1. adsorbate-free Y₂O₃(111) in the bixbyite structure, surface Y atom (bonded to 5 O, and to C of the adsorbate; 0.9 Å below the adsorbate-free surface's top heavy atom) beside reacted SiMe3Cl (split into C3H9Si (on O and Y) and Cl (on Y)), coverage 0.52 × 10¹⁴ cm⁻²: PBEsol ΔSCF on r2SCAN+rVV10 geometries (remark: its lab check passed, but had no case like this; its calibration, in a metal, may not carry over; other products may be lower; less sure for a transition metal in a compound) Y 3d5/2 core-level binding energy (CLBE, from the surface's pre-adsorption vacuum level, aligned to one measured peak) 161.03 eV